[DFT-r2SCAN] B-tantala, Br-for-O substitution (BrO), 4e Wyckoff site, 2 Ta neighbours, mean distance 1.91 Å (remark: this charge state isn't settled): nearest-neighbour Br–Ta distance, charge state 0 = 2.49 Å, magnitude of the Br displacement from its lattice site for defect charge 0 = 0.65 Å